{"formula": "KAu", "sg": "Cmcm", "xc": "vdW-DF-cx", "formation enthalpy [eV/atom]": -0.20}
{"formula": "CaCuSn", "sg": "P4/nmm, No. 129", "xc": "SevenNet-l3i5 (machine-learned potential)", "formation enthalpy [eV/atom]": -0.45}
{"formula": "Cs₂ZrCl₆", "sg": "P-3m1, No. 164", "xc": "DFT (LDA)", "formation enthalpy [eV/atom]": -2.43, "measured": "Cs2ZrCl6 (Fm-3m): formation enthalpy = -1992 kJ/mol (298 K)"}
{"formula": "ZrGe", "sg": "Fm-3m, No. 225", "xc": "MS-B86bl", "formation enthalpy [eV/atom]": -0.80}
{"formula": "LaCoSi", "sg": "P4/nmm, No. 129", "xc": "DFT-PBEsol", "formation enthalpy [eV/atom]": -0.73}
{"formula": "KBaBi", "sg": "F-43m, No. 216", "xc": "WC", "formation enthalpy [eV/atom]": -0.70}
{"formula": "Ga3AlP3N", "sg": "Amm2", "xc": "r2SCAN+D3(BJ)", "formation enthalpy [eV/atom]": -0.49}
{"formula": "ZrCrAu₈", "sg": "P4/m, No. 83", "xc": "DFT (LDA)", "remark": "doubtful: it includes the strain energy of another functional's geometry", "formation enthalpy [eV/atom]": -0.16}
{"formula": "SrAgF₄", "sg": "I4/mcm, No. 140", "xc": "r2SCAN+SOC", "formation enthalpy [eV/atom]": -2.75}
{"formula": "CsLiZnF₆", "sg": "P312, No. 149", "xc": "DFT-HSE06", "formation enthalpy [eV/atom]": -1.86}
{"formula": "ordered In₀.₆Ga₀.₄P₀.₄Sb₀.₆", "sg": "R3m, No. 160", "xc": "PET-OMAD-S (machine-learned potential)", "formation enthalpy [eV/atom]": -0.08}
{"formula": "MgY₂SiO₆", "sg": "R-3, No. 148", "xc": "BEEF-vdW", "formation enthalpy [eV/atom]": -3.20}
{"formula": "BaZrCu", "sg": "P4/nmm, No. 129", "xc": "DFT-PBEsol", "formation enthalpy [eV/atom]": 0.12}
{"formula": "Zr₅Ag", "sg": "P4/mmm, No. 123", "xc": "DFT-PBEsol", "formation enthalpy [eV/atom]": -0.05}
{"formula": "Ru₃Al₅", "sg": "I4mm, No. 107", "xc": "PET-OMAD-S (machine-learned potential)", "formation enthalpy [eV/atom]": -0.41}
{"formula": "NaAgAl₂S₂Te₂", "sg": "C2, No. 5", "xc": "DFT-r2SCAN", "formation enthalpy [eV/atom]": -0.88}
{"formula": "Pd₅SbGe", "sg": "P4/mmm, No. 123", "xc": "SCAN", "remark": "doubtful: it includes the strain energy of another functional's geometry", "formation enthalpy [eV/atom]": -0.49}
{"formula": "Hf₂ZrGa₃", "sg": "Cmmm, No. 65", "xc": "DFT-PBEsol", "formation enthalpy [eV/atom]": -0.49}
{"formula": "Cs₃TaTe₂Po₂", "sg": "Fmm2, No. 42", "xc": "PET-MAD-S 1.6 (machine-learned potential)", "formation enthalpy [eV/atom]": -0.91}
{"formula": "ordered Hg₀.₇₅Cd₀.₂₅S", "sg": "P-43m, No. 215", "xc": "DFT-r2SCAN", "formation enthalpy [eV/atom]": -0.38}
{"formula": "MgGePAs", "sg": "R3m, No. 160", "xc": "DFT (LDA)", "remark": "doubtful: it includes the strain energy of another functional's geometry", "formation enthalpy [eV/atom]": -0.19}
{"formula": "Sr₂Ca₂AsS₂Cl", "sg": "Imm2, No. 44", "xc": "DFT-PBEsol", "formation enthalpy [eV/atom]": -1.94}
{"formula": "InSbTe₃", "sg": "Cmc2₁, No. 36", "xc": "HSE06+D3(BJ)", "formation enthalpy [eV/atom]": -0.24}
{"formula": "AgTlGeBr6", "sg": "P312", "xc": "DFT-HSE06", "formation enthalpy [eV/atom]": -0.63}